We ran hybrid DFT (HSE06) on monoclinic ScGaAl₂O₆ (C2/c, #15) and found that its calculated minimum vertical gap between the valence and conduction bands is 5.79 eV and its calculated E_gap with SO coupling is 5.64 eV.